Computed values

r2SCAN predicts that a defect pair of an oxygen dopant on a selenium site and a tungsten vacancy (O_Se–V_W) in 2H-WSe₂ (2H polytype, at the measured lattice, charge -3, Cs symmetry, atom: the defect's O, with 2 W as neighbours) has a bond angle W-O-W of 99 degrees.